Computed values

| Compound | Symmetry | Method | Sommerfeld coefficient γ [mJ/(mol K²)] |
|---|---|---|---|
| Bi2Pd2Sb | R3m | PBEsol with the coupling to phonons | 7.95 |
| BeLaSi3Th | Imm2 | PBEsol with the coupling to phonons | 7.20 |
| MgTl2Y | Fm-3m | PBEsol with the coupling to phonons | 7.92 |
| Lu2S | P-3m1 | PBEsol with the coupling to phonons | 8.16 |
| Al2Si4Sr3 | P-3m1 | PBEsol with the coupling to phonons | 13.66 |
| Hg3Mg | Pm-3m | PBEsol with the coupling to phonons | 5.86 |
| C2LaRh | Amm2 | PBEsol with the coupling to phonons | 2.03 |
| CoLiNbSe4 | P3m1 | PBEsol with the coupling to phonons | 15.24 |